Computed values

crystal & space group & functional & net moment [μB per atom] & expt. \\
\hline
Ge₂SbTe₃Cl & R3m, rhombohedral & r2SCAN+rVV10 & 0.00 & - \\
ZrWRe2 & Fm-3m & DFT-r2SCAN & 0.00 & - \\
LaCd2SbO6 & P42/n & DFT-r2SCAN & 0.00 & - \\
HBO₂ (metaboric acid) & Pmn2₁, orthorhombic & DFT-r2SCAN & 0.00 & - \\
RePdP₆ & C2/m, monoclinic & DFT-r2SCAN & 0.00 & - \\
HfZnAs₂ & P3m1, trigonal & r2SCAN+rVV10 & 0.00 & - \\
GePBr & P3m1, trigonal & r2SCAN+rVV10 & 0.00 & - \\
ScPt2In & Fm-3m & DFT-r2SCAN & 0.00 & - \\
K₂Ce(BO₃)₂ & R3̄m, rhombohedral & DFT-r2SCAN & 0.00 & - \\
KHg₂Ga₂ & I4/mmm, tetragonal & DFT-PBE & 0.00 & - \\
VFeSb & F4̄3m, cubic & DFT-r2SCAN & 0.00 & - \\
CaTiN₂ & Pmmn, orthorhombic & DFT-r2SCAN & 0.00 & - \\
NiCu₄Al₂ & R3̄m, rhombohedral & DFT-PBEsol & 0.00 & - \\
Fe₈N & I4/mmm, tetragonal & DFT-r2SCAN & 2.34 & saturation moment per atom 2.7 μB (apparent average per Fe atom) \\
MgAuCd & I4mm, tetragonal & DFT-PBEsol & 0.00 & - \\
Bi2In2Te2Se3 & R-3m & r2SCAN+rVV10 & 0.00 & - \\